First-principles data

We ran rev-vdW-DF2 on MoO2(acac)2 adsorbed on Mo(321) precovered with 5.4 CH3 per nm² (1.67 nm² cell, acac: acetylacetonate) (remark: the layer rearranges into a higher form than its reference, and a lower one may exist; the search may have missed a lower arrangement of the layer) and found that its nearest-neighbor distance from adsorbate Mo to surface Mo is 2.63 angstrom, its d_min(O–Mo), adsorbate O to surface Mo is 2.00 angstrom, its d_min(C–Mo), adsorbate C to surface Mo is 2.27 angstrom, its d_min(H–Mo), adsorbate H to surface Mo is 2.04 angstrom, its maximum C-C bond length within the adsorbate is 1.55 angstrom and its largest Mo-O bond length inside the adsorbate is 2.18 angstrom.